## tetragonal Pd7CuAs2 (space group I4/mmm)
HSEsol results
density of states within about 0.2 eV of the Fermi level: 0.349 states/eV per atom

## tetragonal CaPd2PAs (100) (space group I4mm), t_film = 6.3 Å
HSE06 results
density of states within about 0.2 eV of the Fermi level: 0.279 states/eV per atom

## tetragonal NbNi4P2 (001) (space group P4_2/mnm), t_film = 7.0 Å
PBEsol results
density of states within about 0.2 eV of the Fermi level: 0.794 states/eV per atom

## tetragonal Ta3VW2 (110) (space group P4/mmm), t_film = 4.5 Å
PBEsol results
density of states within about 0.2 eV of the Fermi level: 1.309 states/eV per atom

## MoIr3Al2 (space group P4/mmm), (110) surface, 4.1 Å film
r2SCAN+SOC results
remark: doubtful
density of states within about 0.2 eV of the Fermi level: 0.859 states/eV per atom

## tetragonal HfCu4Zn4 (100) (space group I4/mmm), t_film = 16.8 Å
HSE06 results
density of states within about 0.2 eV of the Fermi level: 0.269 states/eV per atom

## Ir5Co4 (space group I4/mmm)
HSE06 results
remark: not the ground state
density of states within about 0.2 eV of the Fermi level: 0.666 states/eV per atom
spin polarisation near the Fermi level: -8.40 %
largest spin moment on one atom: 2.301 μB

## tetragonal PtGaSi (101) (space group P4/nmm), t_film = 10.1 Å
HSE06 results
remark: doubtful
density of states within about 0.2 eV of the Fermi level: 0.395 states/eV per atom